First-principles data

- bare Si(100) in the p(2×2) buckled-dimer reconstruction relative to OH-terminated amorphous Al2O3 (7.2 groups/nm²), initial uptake of SiH4 with no inhibitor, P_prec = 10 Pa: transition-state theory on optB88-vdW//r²SCAN+rVV10 (no better than guessing on published processes) (remark: r2SCAN+rVV10 missed its lab check on sticking probabilities; first steps on ideal surfaces, not a film's selectivity; one patch of a glass that a learned potential made; the limits are for a further step that takes 1 s or no time; the slab has a lower form; this approach missed its lab check on selectivity; uptake on Al2O3 is rough) lower bound on log10 of the ratio of the uptake rate on bare Si to that on Al2O3 at 600 °C 1.6, log₁₀ of the bare Si to Al2O3 uptake-rate ratio at 600 °C (upper limit) 2.7